orthorhombic YCuGa (space group Pnma); r2SCAN; computed band gap 0.0 eV
trigonal Cs$_{3}$CaCd$_{2}$F$_{9}$ (space group P-3m1); r2SCAN; electron density of states mass 0.52 m_e; effective density of conduction states at 300 K 9.5e+18 per cm³; distance to the next conduction band 2.32 eV; hole mass 2.8 m_e; hole density of states mass 11 m_e; effective density of valence states at 300 K 9.6e+20 per cm³
tetragonal Sc$_{2}$MnSnC (space group P4/mmm); r2SCAN; resistivity times mean free path along worst axis 67.1 ×10⁻¹⁶ Ω m²
C6H10O3 (space group P-1); r2SCAN+rVV10 shifted to the HSE06 gap; onset of direct absorption at 1 per μm 3.90 eV; computed onset above band gap 0.16 eV; onset of direct absorption at 10 per μm 4.03 eV; direct absorption at 589 nm 0.00 per μm; efficiency of an ideal solar cell 0.5 μm thick by direct absorption 0.1 %
rhombohedral BaMg$_{2}$Zn$_{4}$Al (space group R-3m); r2SCAN; reflectance (450 nm) 71 %; reflectance (550 nm) 72 %; reflectance (633 nm) 70 %; reflectance (650 nm) 70 %
tetragonal YHfIr$_{2}$ (space group P4/mmm); r2SCAN; elastic constant (C11) 232 GPa; elastic constant (C12) 122 GPa; elastic constant (C13) 138 GPa; elastic constant (C33) 263 GPa; elastic constant (C44) 60.7 GPa; elastic constant (C66) 63.7 GPa
tetragonal LiBiHg$_{2}$S$_{4}$ (space group I-42m); r2SCAN+rVV10; band centre from the valence band top (filled shells, S 3p) -2.59 eV
trigonal Sr$_{3}$Ga$_{3}$Ge$_{2}$TaO$_{14}$ (space group P321); r2SCAN; mean electron effective mass 0.47 electron masses